Computed values

Calculations on SrRhSn (space group P4/nmm, No. 129) (uniaxial [110] strain of +3%, laterally clamped) with MACE-MPA-0 (machine-learned potential) (remark: without LO-TO splitting) yield a highest phonon wavenumber at q = 0 (without LO–TO splitting) of 157 cm⁻¹.
Calculations on CaZn<sub>2</sub>GaSi (space group I4mm, No. 107) with DFT-PBEsol yield a DOS near E<sub>F</sub> (about ±0.2 eV) of 0.205 states/eV per atom, a G<sub>H</sub> of 50.76 GPa, a VRH Young's modulus of 123.6 GPa, an elastic stiffness coefficient c<sub>11</sub> of 133.3 GPa, an elastic stiffness coefficient c<sub>12</sub> of 35.11 GPa and an elastic stiffness coefficient c<sub>13</sub> of 40.94 GPa.
Calculations on Ca<sub>2</sub>NbO<sub>4</sub> (space group I4/mmm, No. 139) with SCAN+rVV10 yield a volume per atom of 13.4 Å³ per atom.
With TPSS, we obtain for La<sub>3</sub>YC<sub>8</sub> (space group Immm, No. 71) a DOS near E<sub>F</sub> (about ±0.4 eV) of 0.326 states/eV per atom.
With DFT-PBEsol, we obtain for Ba<sub>3</sub>SiSe<sub>3</sub>SO (space group Cm, No. 8) a compression modulus of 36 GPa.
Calculations on CaCo2Si2 (space group I4/mmm) (+2% uniaxial strain along [110]) with BEEF-vdW yield a computed bandgap energy of 0.00 eV.
With DFT-PBEsol, we obtain for Zr3CN2 (space group Cm) a bulk resistivity at room temperature of 79.7 μΩ-cm.
With hybrid DFT (HSE06), we obtain for HgIn4As4S (space group R3m) (on the lattice of HgIn4P4S) a computed minimum vertical band gap of 0.657 eV.